DFT results

formula	symmetry	system	method	formation energy per atom [eV atom⁻¹]	experiment
DyIrSn	No. 189	-	r2SCAN	-0.94	-
ZrMnPd<sub>2</sub>	No. 225	-	r2SCAN	-0.57	-
Li<sub>5</sub>Fe<sub>3</sub>F<sub>12</sub>	No. 1	-	r²SCAN+U	-2.85	-
ZrTiAs	No. 139	-	PBE	-0.99	-
TlAg(CN)<sub>2</sub>	No. 123	-	r2SCAN	0.34	-
Cs<sub>2</sub>PbSnF<sub>6</sub>	No. 225	-	r2SCAN	-2.64	-
V<sub>3</sub>CrSi<sub>8</sub>	No. 21	without spin polarization	r2SCAN	-0.37	-
PdGeF<sub>8</sub>	No. 5	-	r2SCAN	-1.92	-
NbSCl<sub>3</sub>	No. 15	-	PBE+D3	-1.24	-
BaO<sub>2</sub>	No. 194	-	r2SCAN	-2.03	BaO2 (I4/mmm): formation enthalpy -629.7 kJ/mol (298 K)
LaPt<sub>2</sub>As<sub>2</sub>	No. 129	-	r2SCAN	-1.03	-
Ce3Si2B12	Cmmm	-	r2SCAN	-0.59	-
Heusler Mn2VAl	Fm-3m	-	PBEsol	-0.28	-
HfCu	P21/m	-	PBE	-0.12	-
GaNbO<sub>4</sub>	No. 109	-	r2SCAN	-2.51	-
Rh<sub>2</sub>CoGe	No. 139	-	PBEsol	-0.26	-